Calculated properties

With PBEsol+SOC, we obtain for WCl<sub>3</sub> (Pm-3m, No. 221) (remark: doubtful: a missing or small moment may come from starting with too little spin, or none) a density of states within about 0.2 eV of the Fermi level of 0.926 states/eV per atom.
Calculations on TaFe<sub>3</sub> (Fm-3m, No. 225) with r2SCAN meta-GGA yield a bulk modulus of 179 GPa.
With TPSS, we obtain for Ba<sub>2</sub>PbTe<sub>3</sub> (P-3m1, No. 164) a mean electron mass of 0.26 electron masses.
Calculations on Au<sub>2</sub>GeSe<sub>3</sub> (Cmc2<sub>1</sub>, No. 36) with DFT (PBEsol) yield a volume of 25.3 Å³ per atom.
With HSEsol, we obtain for Fe<sub>7</sub>Co<sub>2</sub> (P-3m1, No. 164) (biaxially strained by +1.5% in the (0001) plane) a calculated band gap of 0.00 eV.
With TPSSh, we obtain for Al<sub>2</sub>Se<sub>3</sub> (Pna2<sub>1</sub>, No. 33) (-0.8% uniaxial deformation along [100]) a calculated band gap of 1.90 eV. Experimentally, unstrained Al2Se3 (wurtzite, P63mc) has a band gap of 3.1 eV (298 K).
With OFR2, we obtain for WRe<sub>3</sub>P<sub>6</sub>Sb<sub>2</sub> (Cm, No. 8) (remark: doubtful: it includes the strain energy of another functional's geometry) an energy of formation of -0.08 eV per atom.
With MACE-MPA-0 (machine-learned potential), we obtain for TaNb<sub>2</sub>W<sub>4</sub>Cu (R-3m, No. 166) a shear modulus (Hill average) of 69.91 GPa, a Young's modulus (Hill average) of 192.3 GPa, an elastic constant C11 of 356.0 GPa, an elastic constant C12 of 213.5 GPa, an elastic constant C13 of 197.6 GPa and an elastic constant C33 of 384.3 GPa.
Calculations on Ru<sub>2</sub>CoNiAl<sub>4</sub> (P4mm, No. 99) with TM yield a density of states within about 0.2 eV of the Fermi level of 0.527 states/eV per atom.
Calculations on CaMn<sub>2</sub>NP (Cmcm, No. 63) with DFT (PBEsol) yield a lattice constant a of 3.565 Å, a lattice constant b of 10.30 Å, a lattice constant c of 6.744 Å, a density of 5.229 g/cm³ and a mean distance to the nearest neighbour of 2.019 Å.
With HLE17, we obtain for Sr<sub>2</sub>CuP<sub>2</sub>O<sub>8</sub> (C2/m, No. 12) a largest spin moment on one atom of 0.583 μB.
With DFT (PBEsol), we obtain for Cs<sub>2</sub>LiIrO<sub>6</sub> (Fm-3m, No. 225) (remark: without LO-TO splitting) a top optical phonon of 736 cm⁻¹.
Calculations on Ti<sub>3</sub>MoCo<sub>2</sub>Si<sub>3</sub> (Amm2, No. 38) (+2% (001) biaxial strain, out-of-plane dimension fixed) with HSEsol+SOC yield a calculated band gap of 0.00 eV.
Calculations on IrNi<sub>7</sub>Ge<sub>4</sub> (P-3m1, No. 164) with SevenNet-0 (machine-learned potential) yield an elastic constant C11 of 222.3 GPa, an elastic constant C12 of 232.0 GPa, an elastic constant C13 of 121.8 GPa, an elastic constant C33 of 233.3 GPa and an elastic constant C44 of 14.77 GPa.
With WC, we obtain for Ag2BiGaSe4 (P1) (P1 order) (remark: doubtful: it includes the strain energy of another functional's geometry) an energy of formation of -0.28 eV per atom.
With DFT (PBEsol), we obtain for PbMn2SeTe2 (P3m1) (remark: not the ground state) a net moment of 1.62 μB per atom.